Calculated properties

| Formula | Space group | System | Method | Remark | Result |
|---|---|---|---|---|---|
| the aqueous oxidation of the Ge-Ge bond of Ge(GeH3)(OH)2-GeH3 (a cluster model of germanium) by peracetic acid | - | 3 further explicit waters, etchant at 1 mol/L, multistep oxidation | ωB97M-V/SMD//B3LYP-D4 | this method missed its lab check | ΔGRC relative to isolated reactants (T = 25 °C) 16.3 kJ mol⁻¹; relative Gibbs energy of TS1 (Ge-O bond forming and H transfer, 25 °C, separated reactants taken as zero) 69.3 kJ mol⁻¹; ΔGIM relative to the sum of the isolated reactants (adduct intermediate, T = 25 °C) 29.3 kJ mol⁻¹ |
| amorphous In-Zn oxide (In:Zn = 1:2) | - | O atom (bonded to 1 In and 3 Zn; 3.96 Å from the defect) at interstitial H (charge +1; as a hydroxyl; nearest metals Zn at 2.4 Å, Zn at 2.5 Å, Zn at 2.6 Å, In at 2.7 Å and Zn at 3.0 Å) | LAK on r2SCAN geometries | such values missed their lab check; a learned potential made the glass | NQCC C_Q for ¹⁷O 2.51 MHz |
| HfZrO4 | Pc | La on Zr's site next to Si on Hf's site, polar orthorhombic phase, Hf and Zr in alternate (001) planes, charge 0, spin 1/2, about C1 symmetry, nucleus: Zr with 7 O at 2.03 to 2.41 Å, 2.05 Å from the atom with the most spin | HSE06 hybrid DFT | a lower, rearranged state exists | integrated spin magnetization in the atom's Voronoi volume -0.008 electrons; s contribution to the site's PAW-sphere spin magnetisation -0.002 electrons; atomic d spin population ρd (PAW sphere) -0.007 electrons |
| VC | Fm-3m | tensile loading in the [100] direction, uniaxial stress state | r2SCAN meta-GGA | past the first instability in r2SCAN | minimum eigenvalue of the acoustic tensor at 5% tensile strain 177.7 GPa; minimum eigenvalue of the acoustic tensor at 7.5% tensile strain 145.0 GPa; minimum eigenvalue of the acoustic tensor at 10% tensile strain 107.4 GPa; minimum eigenvalue of the acoustic tensor at 15% tensile strain 29.9 GPa |